compound	system	method	remark	binding energy (positive if bound) relative to a free F atom (Fermi level at the VBM of 4H-SiC) [eV]
C_Si–F complex near the interface between SiO2 and the polar faces of 4H-SiC	depth 5.8 Å in the 4H-SiC, SiO2 on Si-face (0001), interface 1	r2SCAN	one site in one model; includes a wider rearrangement of the stack; not checked against measurements	2.10